Calculated properties

GGA-PBE predicts that tetragonal InN5Sc2Y2 (I4/mmm) has a volume of 13.2 Å³ per atom.